When the (21-30) surface of RbNiBr3 in P63/mmc (ending in half a plane of Ni over 2 Br, from the bulk band edges) is calculated with r2SCAN+U+rVV10, the ionization energy is 6.45 eV.